Simulation summary

Compound; Space group; Case; Theory; Remark; Result
BaLi₂S₂; P3̄m1, no. 164; -; DFT-PBEsol; -; "wavenumber of the lowest-lying optical phonon at the Brillouin zone centre (negative if imaginary) 128.2 cm⁻¹; average high-frequency dielectric constant 4.615; direction-averaged n(0) 2.148; optical birefringence (extraordinary minus ordinary) -0.011"
HfPtS4; P2/m; +2% biaxial strain in the (100) plane; PBE+D3(BJ); -; wavenumber of the lowest-lying optical phonon at the Brillouin zone centre (negative if imaginary) -72.95 cm⁻¹
CuGaOS; P3m1, no. 156; -; MACE-MPA-0 (machine-learned potential); -; wavenumber of the lowest-lying optical phonon at the Brillouin zone centre (negative if imaginary) 55.33 cm⁻¹
GaAlN2; P3m1; -1% biaxial strain in the (0001) plane; PET-OMat-S (machine-learned potential); -; wavenumber of the lowest-lying optical phonon at the Brillouin zone centre (negative if imaginary) 181.7 cm⁻¹
Be₃In; P6̄m2, no. 187; on the lattice of Be3Al; DFT-PBEsol; -; wavenumber of the lowest-lying optical phonon at the Brillouin zone centre (negative if imaginary) 34.74 cm⁻¹
CsCl-type LiAg; Pm-3m; -1% uniaxial strain along [110]; PET-OMat-S (machine-learned potential); -; wavenumber of the lowest-lying optical phonon at the Brillouin zone centre (negative if imaginary) 303.8 cm⁻¹
rock-salt scandium(III) nitride; -; -3% biaxial strain in the (001) plane; BLYP; -; wavenumber of the lowest-lying optical phonon at the Brillouin zone centre (negative if imaginary) 156.9 cm⁻¹
GaB₄N₃As₂; Cm, no. 8; -; GFN1-xTB (tight binding); doubtful: it relaxed to a cell whose proportions differ from the given one's by over 8%; wavenumber of the lowest-lying optical phonon at the Brillouin zone centre (negative if imaginary) -159.7 cm⁻¹